First-principles data

dimethylaminosilane on a bare IrO2(110) slab, coverage 0.83 per nm², reacted: split into SiC2H7N (on Ir and O), H (on O) and H (on Ir), 2 Si-H bonds opened / r2SCAN+rVV10 (remark: this method missed its lab check; the thin slab distorts; other products may be lower) / reactive adsorption energy E_ads vs. gas-phase adsorbate (more negative = stronger binding): -6.60 eV
amorphous In-Ga-Zn oxide (In:Ga:Zn = 4:1:1), O atom (bonded to 3 In and 1 Zn; 3.79 Å from the defect) at an O vacancy with one H 3.6 Å away (charge -1; as H on metal; the missing O was bonded to 2 In, 1 Ga and 1 Zn; the metals nearest to the vacant site are Zn at 1.8 Å, In at 1.8 Å, Zn at 2.5 Å, In at 2.7 Å and In at 3.5 Å) / LAK on r2SCAN geometries (remark: such values missed their lab check; a learned potential made the glass; it may ionize in a larger cell; metals trap two of the electrons, and in HSE06 such forms are almost never as stable as charge +1; the sign means little, as η is near 1) / C_Q(¹⁷O): 2.63 MHz
4H-SiC, Sc_{C}, 4H polytype, hexagonal (h) C site, charge +3, 2 unpaired electrons, Sc relaxed off the site, like an interstitial beside a vacancy, no free-carrier scattering, averaged over directions / HSE06 (partly with r2SCAN force constants) + T-matrix and Boltzmann transport (remark: the same calculation in r2SCAN missed its lab check on dopants that give free carriers; the defect's scattering is probably a little low; leaves out scattering by the defect's spin or reorientation; rough, as it's largely extrapolated to long waves; from a small supercell, whose images affect the defect strongly) / κL at 300 K with 1 × 10²¹ defects/cm³: 56.8 W/(m·K)
clean Mo(110) surface, Si atom (in CH3Si; bonded to C, and to 4 Mo of the surface) of reacted SiMeCl3 (split into CH3Si (on Mo) and 3 × Cl (on Mo)), coverage 0.89 per nm² / r2SCAN ΔSCF on r2SCAN+rVV10 geometries (remark: its lab check passed, but had no case like this; other products may be lower) / EB(Si 2p3/2) (EF = 0, calibrated to one experimental line): 98.72 eV
single Cl atom inserted into amorphous Ru80P20, in one cell, at the highest saddle of the easiest endless path, with nearby atoms Ru 2.25, Ru 2.27, Ru 2.29, Ru 2.37 Å away, without zero-point energy / RPBE on rescaled r2SCAN geometries (remark: not checked against measurements; a site's energy may be too low, if the glass itself settled; a most stable site has a host atom moved to another place, and a lower one may have been missed; for H in metallic glasses such barriers are mostly above the measured ones; a learned potential made the glass) / diffusivity activation energy (Ea): 1.92 eV
Ge(100)-(2×1), with one H on each dimer atom, band of the N-C stretch of CH2 bonded to C and N (mixed with the C-C stretch of CH3 bonded to C; the lower in wavenumber of 2 such; one mode per cell) at the reacting site after the step Ge-H* + Hf(NEtMe)4 → Ge-NEtMe* + HfH(NEtMe)3, 1.3 nm² cell / DFT-PBEsol (remark: not checked against measurements; the product may have lower forms) / IIR per cell (E ⊥ surface): 9.2 km/mol
a-InGaZnO4 (low density, 4.75 g/cc), O atom (neighbours Zn at 1.89 Å (which has 3 O), Zn at 1.89 Å (4 O), In at 2.11 Å (4 O); 4.36 Å from the defect) at an O vacancy holding one H (charge 0; as H on metal; the missing O was bonded to 3 In; nearest metals In at 2.2 Å, In at 2.3 Å, In at 2.4 Å, Zn at 3.2 Å and In at 3.7 Å) / HSE06 on r2SCAN geometries (remark: not checked against measurements; a learned potential made the glass; it may ionize in a larger cell; this form is never the stable one in HSE06) / ¹⁷O Fermi contact term: -36.1 MHz / ¹⁷O hyperfine coupling Axx (smallest-magnitude principal value): -28.9 MHz / ¹⁷O HFC tensor principal value of intermediate magnitude: -29.0 MHz / ¹⁷O HFC tensor principal value of greatest magnitude: -50.4 MHz
wurtzite GaN (P63mc), B on Ga's site next to Sc on Ga's site, charge 0 / DFT-r2SCAN (remark: such values missed their lab check) / initial-state N 1s core-level binding energy shift relative to the pristine crystal for an atom 1.1 Å from the defect center: -0.36 eV / initial-state N 1s core-level binding energy shift relative to the pristine crystal for an atom 1.9 Å from the defect center: 0.30 eV / N 1s ΔBE (initial state, defective minus perfect crystal, 2-atom average at 2.7 Å from the defect center): -0.45 eV / N 1s ΔBE (initial state, defective minus perfect crystal, 2-atom average at 2.8 Å from the defect center): 0.21 eV / initial-state N 1s core-level binding energy shift relative to the pristine crystal for an atom 3.5 Å from the defect center: -0.34 eV / initial-state N 1s core-level binding energy shift relative to the pristine crystal for an atom 4.6 Å from the defect center: -0.13 eV
transition state of the gas-phase reaction Hf(CH3O)(MeCp)2(CH3) + SiH3OSiOSiH3 → Hf(Si(CH3)(OSiH3)2)(CH3O)(MeCp)2, singlet path; second reactant: a molecular model of a twofold Si, which is a silylene; surface modeled: silica / ωB97X-D3(BJ) / modulus of the imaginary frequency ω‡: 63 cm⁻¹ / Hirshfeld charge of the first reactant fragment: 0.08 e
amorphous Ta2O5 with a surface OH density of 4.7 nm⁻², surface Ta atom (bonded to 5 O, and to Cl of the adsorbate; 1.9 Å below the adsorbate-free surface's top heavy atom) beside reacted SiH2Cl2 (split into ClH2Si (on O) and Cl (on Ta)), coverage 0.79 per nm² / r2SCAN on r2SCAN+rVV10 geometries (remark: one small patch, and a learned potential made the glass; the surface is metastable, as it has a lower form; other products may be lower) / ground-state Bader charge of Ta: 2.91 e / QTAIM charge of Ta in the presence of the core hole, including the hole's charge: 2.76 e
formation of [Ca(SO4)(OH)(H2O)5]⁻ from aqueous [Ca(SO4)(H2O)7] with release of H2O and H⁺, ligand, in any protonation state: sulfate / r2SCAN-D4/SMD//B3LYP-D4 with 12 explicit outer waters (remark: the same calculation in ωB97M-V/SMD missed its lab check; the method's mean absolute error on like measurements is 2.6 log units) / dissociation constant (pKa, 25 °C): 11.4
(101) surface of α-cristobalite SiO2 with a single-silanol density of 4.9 nm⁻², Mn atom (in HMnO; bonded to O, and to 2 O of the surface) of the adsorbed product of the step O-Mn(EtCp)* + H2O → O-Mn(OH)* + EtCpH (earlier: Mn(EtCp)2 binds at O-H and loses EtCp as EtCpH), coverage 0.61 per nm² / HSE06 ΔSCF on r2SCAN+rVV10 geometries (remark: not checked against measurements; the product may have lower forms; less sure, as electrons probably drifted into a level that the hole pulls down; about the mean of a spin-split line; less sure for a transition metal in a compound) / core-level Mn 2p3/2 binding-energy shift (relative to Mn bonded to 8 C in gaseous Mn(MeCp)(CO)3): 2.28 eV
borophosphosilicate glass with three B and two P to 14 Si (modelled as Si28B6P4O75), reaction B-O + H2S → B-SH + H-O of one molecule with one B-O bond, at one 1.36 Å bond picked as typical, with the attacked B bonded to 3 O, and the leaving O to 1 B and 1 Si at an angle of 137° to the bond, before the molecule comes / r2SCAN+rVV10 (remark: the glass is a bond-switching model) / atoms-in-molecules (AIM) charge on the B undergoing attack: 2.44 e / QTAIM charge of the leaving O atom: -1.62 e
Mg/Ag(100), single adatom at a close-packed step / DFT-PBEsol / energy change on moving from the terrace to the foot of the step: -0.376 eV
the reaction HCHO* → CH2* + O* on Al-terminated D023-ZrAl3(110) / rev-vdW-DF2 (remark: not checked against measurements) / reaction energy with each species adsorbed separately: -2.00 eV
bromellite (BeO), B_{Be}, net spin 1 μB at charge -2 and 0 μB at charge -3, in a metastable form at charge -2 / DFT-r2SCAN (remark: one charge is never the lowest (negative U); one vibration describes it poorly; such barriers missed their lab check, and real ones can be far lower) / classical barrier for electron capture at charge state -2 (configuration-coordinate diagram): 0.58 eV / Marcus barrier for conduction-band electron capture by the -2 charge state: 0.12 eV / hole capture barrier from Marcus theory (initial charge state -3): 2.31 eV